Computed values

formula  symmetry  system  theory  remark  result  expt.
In2H2O2SeS  Pm  -  PBEsol  -  transverse acoustic velocity v_T in polycrystalline form 1.748 km/s; Θ_D (elastic) 231.6 K  -
Ge8SiC  Imm2  -  PBEsol  -  transverse acoustic velocity v_T in polycrystalline form 3.137 km/s; Θ_D (elastic) 381.1 K  -
SnPb3Ge8  Cm  -  MACE-MPA-0 (machine-learned potential)  -  transverse acoustic velocity v_T in polycrystalline form 1.595 km/s; Θ_D (elastic) 174.9 K  -
BaSrMo2O8  Pm  -  PET-OMAD-S (machine-learned potential)  -  transverse acoustic velocity v_T in polycrystalline form 1.811 km/s; Θ_D (elastic) 239.4 K  -
Gd5In  P4/mmm  -  r2SCAN  doubtful: it relaxed to a cell whose proportions differ from the given one's by over 8%  transverse acoustic velocity v_T in polycrystalline form 1.808 km/s; Θ_D (elastic) 187.7 K  -
AgAu2Cu2  C2/m  -  PET-OMAD-S (machine-learned potential)  -  transverse acoustic velocity v_T in polycrystalline form 1.488 km/s; Θ_D (elastic) 204.4 K  -
AgHg2GaSe2S2  Fmm2  -  LDA  -  transverse acoustic velocity v_T in polycrystalline form 1.604 km/s; Θ_D (elastic) 186.4 K  -
Ag3Tl2BiO6  C2/m  -  PBEsol  -  transverse acoustic velocity v_T in polycrystalline form 1.549 km/s; Θ_D (elastic) 204.1 K  -
SrCaCd4O6  C2  -  MACE-MPA-0+D3(BJ) (machine-learned potential)  -  transverse acoustic velocity v_T in polycrystalline form 2.686 km/s; Θ_D (elastic) 372.1 K  -
IrAlS  Pmn21  -  PBEsol  -  transverse acoustic velocity v_T in polycrystalline form 3.049 km/s; Θ_D (elastic) 401.5 K  -
SrCa3Rh6Mg2  R3m  -  PBEsol  -  transverse acoustic velocity v_T in polycrystalline form 2.228 km/s; Θ_D (elastic) 281.9 K  -
VW2N3  P-62c  -  PBEsol  -  transverse acoustic velocity v_T in polycrystalline form 4.229 km/s; Θ_D (elastic) 658.9 K  -
PbSn2ZnSe2S2  Cm  -  MACE-MPA-0 (machine-learned potential)  -  transverse acoustic velocity v_T in polycrystalline form 1.512 km/s; Θ_D (elastic) 166.2 K  -
CdGdPtGe2  I-4m2  -  PBEsol  -  transverse acoustic velocity v_T in polycrystalline form 1.992 km/s; Θ_D (elastic) 248.5 K  -
Mo3AsP2  P-62c  -  PET-OMat-S (machine-learned potential)  -  transverse acoustic velocity v_T in polycrystalline form 4.097 km/s; Θ_D (elastic) 546.7 K  -
CsSnH  Ama2  -  BEEF-vdW  -  transverse acoustic velocity v_T in polycrystalline form 1.208 km/s; Θ_D (elastic) 120.5 K  -
MgCdSe2  P-4m2  -  PBEsol  -  transverse acoustic velocity v_T in polycrystalline form 1.830 km/s; Θ_D (elastic) 204.2 K  -
BeInAlTe2Se2  C2  -  PBEsol  -  transverse acoustic velocity v_T in polycrystalline form 2.115 km/s; Θ_D (elastic) 234.1 K; hole eff. mass (directional harmonic avg.) 0.301 m_e  -
NiAs-type BaO  P63/mmc  started as P63/mmc  PBEsol  -  transverse acoustic velocity v_T in polycrystalline form 2.167 km/s; Θ_D (elastic) 267.0 K  BaO (rock salt, Fm-3m): transverse speed of sound = 2.43 km/s (polycrystal), Debye temperature = 291.6 K (298 K, from elastic constants, Hill average of single-crystal constants)
Cs2Li4Br5Cl  I-42m  -  PET-OMAD-S (machine-learned potential)  -  transverse acoustic velocity v_T in polycrystalline form 1.528 km/s; Θ_D (elastic) 167.3 K  -
Zn4S2SeTe  Amm2  -  PBEsol+D3(BJ)  -  transverse acoustic velocity v_T in polycrystalline form 2.227 km/s; Θ_D (elastic) 268.8 K  -
InGa3NAs3  Pm  -  PBEsol  -  transverse acoustic velocity v_T in polycrystalline form 2.678 km/s; Θ_D (elastic) 324.4 K  -
Cs3Rb3Cl2Br4  C2  -  MACE-MPA-0 (machine-learned potential)  -  transverse acoustic velocity v_T in polycrystalline form 1.342 km/s; Θ_D (elastic) 126.1 K  -
CoAuAgIn2  P3m1  -  PBEsol  -  transverse acoustic velocity v_T in polycrystalline form 1.716 km/s; Θ_D (elastic) 217.2 K  -